DFT results

tetragonal Cd2ZnSeTe2 (space group No. 119); Stillinger-Weber (force field); bulk modulus 49 GPa
tetragonal KNaTe (space group No. 129); r²SCAN+D3(BJ); bulk modulus 20 GPa